Simulation summary

Q: What does RPBE//r2SCAN+rVV10 give for the reaction GaEt3 → GaEt2* + Et* (dissociative adsorption) on bare α-Al2O3(0001) (1.37 nm² cell) (remark: not checked against measurements)?
A: The energy change on reactant adsorption (adsorbed minus separated) is -0.13 eV, the reaction energy relative to the separated reactants is -0.44 eV and the ΔE from isolated reactants to the product in its lowest-energy configuration found is -0.64 eV.

Task: estimate the r2SCAN on r2SCAN+rVV10 geometries result for a surface O atom (bonded to Zn and Ga, and to Ta of the adsorbate; 0.6 Å below the adsorbate-free surface's top heavy atom) beside the adsorbed product of the step O-H* + Ta(NtBu)(NEt2)3 → O-Ta(NtBu)(NEt2)2* + HNEt2 on non-crystalline InGaZnO$_{4}$ carrying 6.9 OH per nm² of surface (areal coverage of 0.86 per square nanometer) (remark: one small patch, and a learned potential made the glass; the surface is metastable, as it has a lower form; the product may have lower forms).
Answer: net Bader charge of the oxygen atom in the ground state -1.28 e and atoms-in-molecules (AIM) charge on O with the core vacancy present and its charge counted -0.79 e

Task: estimate the r2SCAN meta-GGA result for Ce on Zr's site in Pb2ZrTiO6 [R3m] (remark: this charge state isn't settled).
Answer: d$_{NN}$(Ce–O) at q = -2 2.20 angstrom and Ce off-site displacement, q = -2 0.05 angstrom

Q: What does r2SCAN on HSE06 geometries give for a N vacancy defect next to an Y substitutional on Al (Vac$_{N}$–Y$_{Al}$) in AlN (charge -2, spin 1/2, about Cs symmetry, nucleus: Y with 4 N at 2.22 to 2.90 Å, part of the defect and with the most spin)?
A: The spin-up minus spin-down electron count in the atom's Voronoi cell is 0.259 electrons.

Task: estimate the harmonic transition-state theory on optB88-vdW//rev-vdW-DF2 result for the elementary step SiH$_{3}$Cl* → SiH$_{3}$* + Cl* on the Si termination of tetragonal WSi$_{2}$(112) at 16.9 nm⁻² F precoverage (1.24 nm² surface supercell) (remark: the same calculation in rev-vdW-DF2 missed its lab check on clean surfaces' barriers; the layer has a lower arrangement that the search missed; the surface itself rearranges; the layer rearranges into a higher form than its reference, and a lower one may exist; may include a further rebuilding of the surface).
Answer: log10 of the reactive sticking coefficient at 300 °C, neglecting site blocking by the layer -36.3

Task: estimate the r2SCAN meta-GGA result for a Nb substitutional on Ga (Nb$_{Ga}$) in GaP (remark: this charge state isn't settled).
Answer: Bader charge of the Nb atom in charge state -1 1.21 e

Task: estimate the r2SCAN+rVV10//rev-vdW-DF2 result for AlF$_{2}$I_ads → AlF$_{2}$_ads + I_ads on aluminum-terminated Ni$_{2}$Al$_{3}$(10-11) (remark: this method puts whole depositions too far uphill).
Answer: ΔE$_{r}$ (each adsorbed species calculated separately) 0.08 eV

Q: What does HSE06 hybrid DFT give for a Mn substitutional on Al (Mn$_{Al}$) in ordered Ga$_{0.125}$Al$_{0.875}$N [Cm, monoclinic] (ordered alloy, 4-fold N-coordinated 4b site, mean host bond length 1.89 Å, pure-element chemical potentials) (remark: a hybrid suits this metal reservoir poorly; not checked against measurements)?
A: The defect formation energy at mid-gap is 2.59 eV, the equilibrium charge state for a mid-gap Fermi level is -1 e, the energy of formation for net charge +2 with the electron chemical potential at the VBM is 1.11 eV, the energy of formation for net charge +1 with the electron chemical potential at the VBM is 1.75 eV, the energy of formation for net charge 0 with the electron chemical potential at the VBM is 2.95 eV and the energy of formation for net charge -1 with the electron chemical potential at the VBM is 5.21 eV.

Q: What does DD-r2SCAN give for a vacancy of N in BN [F-43m] (net spin 1 μB at charge 0 and 0 μB at charge -1)?
A: The mass-weighted lattice relaxation ΔQ between the 0 and -1 charge states is 1.68 amu^½ Å and the ΔR$_{max}$ between charge states 0 and -1 is 0.23 angstrom.

Q: What does B3LYP-D4/C-PCM give for the first intermediate in the aqueous cleavage of the Ta-N bond of TaO(OH)2-NHTaO(OH)2 (a cluster model of the oxidised surface of a nitride of Ta) by HF2⁻ (3 further explicit waters, etchant at 1 mol/L, a path on which the metal first binds the new group; at this point: with the bond whole and a new group other than water on the metal)?
A: The r(Ta–N_leaving) is 2.260 angstrom, the new Ta–F bond length is 2.008 angstrom and the entering group–reaction centre–leaving group bond angle is 78 degrees.

Task: estimate the r2SCAN ΔSCF on r2SCAN+rVV10 geometries result for a surface O atom (bonded to Mo of the adsorbate; 3.5 Å above the adsorbate-free surface's top heavy atom) beside reacted MoF6 (split into F5MoO (with O from the slab, on In) and F (on In)) on hydroxylated bixbyite In2O3(111), with 3.4 bridging OH per nm² (coverage 0.56 per nm²) (remark: its lab check passed, but had no case like this; other products may be lower).
Answer: ΔBE_initial(O 1s) vs. substrate peak 2.47 eV

Task: estimate the r2SCAN meta-GGA result for an In atom (bonded to 5 O; 3.95 Å from the defect) at interstitial H (charge +1; as a hydroxyl; nearest metals Ga at 2.4 Å, Ga at 2.4 Å, In at 2.8 Å, In at 2.9 Å and Ga at 3.0 Å) in amorphous In-Ga-O with In:Ga = 1:1 (remark: not checked against measurements; a learned potential made the glass; includes a lasting rearrangement of the glass; without the cell's charged background, about 0.2 eV higher per unit of positive charge; with the core hole its sign may differ).
Answer: initial-state In 1s core-level binding energy shift relative to the In average in the defect-free film 0.49 eV and initial-state contribution to the In 1s binding energy shift, referenced to the same atom with no defect present 0.13 eV

Q: What does HSE06 hybrid DFT give for an O-vacancy defect near the HfO$_{2}$(100) (orthorhombic)/Al$_{2}$O$_{3}$ (amorphous) interface (d = 1.9 Å from interface 2 into a-Al$_{2}$O$_{3}$, local coordination 3 × Al) (remark: one site in one model; a metastable level; not converged with the cell's size; this method missed its lab check; includes rebonding)?
A: The vertical +1→0 CTL above the VBM of o-HfO$_{2}$ is 4.62 eV, the structural relaxation energy after vertical charging, q = +1 to q = 0 is 1.62 eV, the vertical 0→+1 CTL above the VBM of o-HfO$_{2}$ is 1.35 eV, the structural relaxation energy after vertical charging, q = 0 to q = +1 is 1.65 eV and the 1D configuration coordinate offset ΔQ, charge states +1/0 is 5.7 amu^½ Å.

Task: estimate the binary-encounter-Bethe (BEB) theory on Hartree-Fock orbitals with an ωB97M-V threshold result for gaseous NbS2 (name: niobium disulfide) (remark: not checked against measurements).
Answer: total ionisation cross section σ$_{ion}$ for 8 eV electrons 0.00537 Å² and total ionisation cross section σ$_{ion}$ for 10 eV electrons 0.530 Å²

Task: estimate the GGA-PBEsol result for rock salt-type AlN:Be,Zr (12.5% Be, 12.5% Zr, relative to all cations) (zero external stress, random alloy modelled by one Al$_{36}$Be$_{6}$Zr$_{6}$N$_{48}$ SQS) (remark: the same calculation in r2SCAN+rVV10 missed its lab check).
Answer: ΔE relative to wurtzite 163.9 meV per formula unit

Task: estimate the rev-vdW-DF2 result for N2H4 adsorbed on bare Ni(111) (coverage 1.20 per nm², intact) (remark: the same calculation in r2SCAN+rVV10 missed its lab check).
Answer: binding energy to the surface (negative if bound) -1.29 eV